Calculated properties

Q: What does r2SCAN meta-GGA give for an indium dopant on a zinc site (8-fold site) in Ca₃Zn₄ (#12) (1 in every 20 substituted)?
A: The D(E) averaged from about 0.4 eV below to about 0.4 eV above E_F is 0.628 states/eV per atom.

Task: estimate the r2SCAN meta-GGA result for a neutral lanthanum-on-nickel antisite (site 3 of 3) in La₂Ni₄GaSi₃ (#115) (30-atom host supercell).
Answer: D(E) averaged from about 0.4 eV below to about 0.4 eV above E_F 0.598 states/eV per atom

Task: estimate the HISS result for a selenium dopant on a tellurium site in Zr₃Te (#123) (1 in every 8 substituted).
Answer: D(E) averaged from about 0.4 eV below to about 0.4 eV above E_F 0.599 states/eV per atom

Task: estimate the HSE06 hybrid DFT result for SmBi₂O₄Cl (#123).
Answer: D(E) averaged from about 0.4 eV below to about 0.4 eV above E_F 0.269 states/eV per atom, spin polarisation near the Fermi level 100 % and largest single-site spin moment (m_max) 4.978 Bohr magnetons

Q: What does DFT-LDA give for Cl substituting for Te (site 1 of 4) in ZrSeTe (Cm) (1 in 12)?
A: The D(E) averaged from about 0.4 eV below to about 0.4 eV above E_F is 0.308 states/eV per atom.

Q: What does HSE06 hybrid DFT give for a phosphorus dopant on a nitrogen site in Ti₄AlCN₂ (#194) (doped with 25% phosphorus)?
A: The D(E) averaged from about 0.4 eV below to about 0.4 eV above E_F is 0.313 states/eV per atom.

Task: estimate the HSE06 hybrid DFT result for YNiGa₂ (#63).
Answer: D(E) averaged from about 0.4 eV below to about 0.4 eV above E_F 0.335 states/eV per atom

Task: estimate the GGA-PBEsol result for Pt₆Te₇I (#160) (distant dopant pair).
Answer: D(E) averaged from about 0.4 eV below to about 0.4 eV above E_F 0.346 states/eV per atom

Q: What does HSE06 hybrid DFT give for a strontium dopant on a lanthanum site in LaScGa₂ (#123) (1 in every 8 substituted)?
A: The D(E) averaged from about 0.4 eV below to about 0.4 eV above E_F is 0.461 states/eV per atom.

Task: estimate the OFR2 result for a neutral missing palladium atom (9-fold site) in YScPd (#157) (27-atom host supercell).
Answer: D(E) averaged from about 0.4 eV below to about 0.4 eV above E_F 1.146 states/eV per atom

Task: estimate the r2SCAN meta-GGA result for Li4Ag3 (I4/mmm).
Answer: D(E) averaged from about 0.4 eV below to about 0.4 eV above E_F 0.299 states/eV per atom

Task: estimate the GGA-PBEsol result for SrCaAg₃ (#63).
Answer: D(E) averaged from about 0.4 eV below to about 0.4 eV above E_F 0.461 states/eV per atom